Computed values

MACE-MPA-0 (machine-learned potential) gives Ge2Sb2SeTe4 (Cm) (remark: without LO-TO splitting) a highest optical phonon frequency at Γ of 178 cm⁻¹.
MACE-MPA-0 (machine-learned potential) gives Th2GaH4 (I4/mcm) a single-crystal elastic constant C44 of 52.91 GPa, a ν_VRH of 0.262, a longitudinal sound velocity v_l (polycrystalline) of 4.279 km/s, an aggregate shear-wave velocity V_S of 2.431 km/s and a Debye temperature (elastic) of 338.6 K.
PBEsol predicts that Li3Pb intermetallic (Fm-3m) (cell parameters taken from Li3Ge) (remark: without LO-TO splitting) has a highest optical phonon frequency at Γ of 434 cm⁻¹.
LDA gives MoReS4 (P-3m1) a DOS within ~0.4 eV of E_F of 0.460 states/eV per atom.